First-principles data

We ran PBEsol+D3(BJ) on Si at the B position (site 2 of 2) in GaBP2 (space group P3m1) (site fraction 1/8) (remark: doubtful: it includes the strain energy of another functional's geometry) and found that its ΔE_sub is 0.10 eV. We ran HSE06 on MnCoFe6Pt2Ni6 (space group Cm) and found that its net magnetization is 1.89 μB per atom. We ran r²SCAN on the (0 0 1) surface of AgAl (space group Pmmn) (9.4 Å slab) and found that its work function Φ is 4.05 eV. We ran SCAN+rVV10 on ordered Sn0.25Ge0.75 (space group R-3m) and found that its mean density of states in a window of roughly ±0.4 eV centred on E_F is 0.067 states/eV per atom. We ran r2SCAN+D3(BJ) on a two-dimensional crystal of scandium(III) sulfide (Sc2S3) (space group P-3m1) (3 layers thick) and found that its orientationally averaged effective hole mass (harmonic average) is 1.241 mₑ. When the (1 1 0) surface of TaCo2Ga (space group Fm-3m) (8.3 Å slab) is calculated with HSE06 (remark: doubtful), the net magnetization is 0.50 μB per atom. We ran r²SCAN on a thin film exposing the (10-10) face of Nb2Co3Sn (~9 Å thick, indexed on the ordered crystal's axes, outermost Co replaced by Pt) and found that its work function Φ is 4.65 eV. We ran PBEsol on rock-salt lutetium monosulfide (space group Fm-3m) and found that its B_0 is 113 GPa. We ran optPBE-vdW on a sheet of Hf4SnSe9Te (space group Cm) (1 layer) (remark: doubtful: it includes the strain energy of another functional's geometry) and found that its enthalpy of formation is -1.00 eV per atom. When the (0 1 0) surface of CsPbAs (space group R3m) (15.3 Å slab) is calculated with LDA, the electron affinity (EA) is 2.65 eV. When the (010) surface of K2HgCl4 (space group C2/m) (8.3 Å film) is calculated with PBEsol, the ionisation energy is 6.38 eV. We ran PBEsol on the (001) surface of CoPt2 (space group I41/amd) (11.4 Å film) and found that its surface energy is 2.78 J/m2. When Sr4PoS3 (space group Pm-3m) is calculated with r²SCAN, the static dielectric constant is 14.7. We ran PBEsol on the (11-20) surface of In5As2Sb3 (space group R-3m) (6.1 Å film) and found that its work function Φ is 4.24 eV. When Sr3Zn2Ga (space group P-3m1) is calculated with r²SCAN, the mass density is 4.391 g/cm3, the average nearest-neighbour interatomic distance is 3.326 angstrom, the a-axis length is 5.481 angstrom, the c-axis lattice parameter is 13.47 angstrom and the average distance from Sr to its 8 nearest neighbors is 3.360 angstrom. We ran HSE06 on As substituting for Sn (site 3 of 4) in MgLa2Sn9 (space group P4/mmm) (1 in 18) (remark: doubtful: it includes the strain energy of another functional's geometry) and found that its ΔE_sub is 0.00 eV.